Simulation summary

## orthorhombic Si2N2O (010) with a cubic CaF2 (111) overlayer
r²SCAN+rVV10 results
W_sep: 1.35 J m⁻²
shortest nearest-neighbor distance across the interface: 1.67 Å
interface dipole: -1.98 eV

## orthorhombic LaRh (001) with a cubic Yb (100) overlayer
r²SCAN+rVV10 results
W_sep: 2.05 J m⁻²
shortest nearest-neighbor distance across the interface: 2.77 Å
work function of Yb minus that of LaRh: -0.506 eV

## Y2O3 (110)/Ni (001) interface
r²SCAN+rVV10 results
remark: this method failed a lab check: a work of adhesion's change between two substrates
W_sep: 1.66 J m⁻²
work of adhesion (limited to the metal's work of cohesion): 1.66 J m⁻²
wetting angle: 115 degrees

## cubic K2PdCl6 (100) with an orthorhombic BiF3 (010) overlayer
r²SCAN+rVV10 results
W_sep: 0.206 J m⁻²
shortest nearest-neighbor distance across the interface: 2.75 Å
interface dipole: 0.452 eV